Calculated properties

tetragonal Ga4Pd8Ca in I4/mmm by DFT-r2SCAN => reflectance at 450 nm 54 %, reflectance at 550 nm 55 %, reflectance at 633 nm 58 %, reflectance at 650 nm 60 %
rhombohedral Y8Ge3Se4S in R-3m by DFT-r2SCAN => reflectance at 450 nm 32 %, reflectance at 550 nm 32 %, reflectance at 633 nm 34 %, reflectance at 650 nm 34 %
monoclinic La6CTe5 in C2/m by r²SCAN+rVV10 => reflectance at 450 nm 27 %, reflectance at 550 nm 20 %, reflectance at 633 nm 21 %, reflectance at 650 nm 20 %
La2Ir4Ge3Sb in P-4m2 by DFT-r2SCAN => reflectance at 450 nm 42 %, reflectance at 550 nm 48 %, reflectance at 633 nm 48 %, reflectance at 650 nm 48 %
cubic AlFe2Ge in Pm-3m by DFT-r2SCAN => reflectance at 450 nm 43 %, reflectance at 550 nm 48 %, reflectance at 633 nm 54 %, reflectance at 650 nm 53 %
Ti2CoPd in P4/mmm by DFT-r2SCAN => reflectance at 450 nm 48 %, reflectance at 550 nm 41 %, reflectance at 633 nm 39 %, reflectance at 650 nm 40 %
cubic GaPtGe in F-43m by DFT-r2SCAN => reflectance at 450 nm 51 %, reflectance at 550 nm 52 %, reflectance at 633 nm 59 %, reflectance at 650 nm 60 %
cubic InCuCoZr in F-43m by DFT-r2SCAN => reflectance at 450 nm 41 %, reflectance at 550 nm 45 %, reflectance at 633 nm 46 %, reflectance at 650 nm 46 %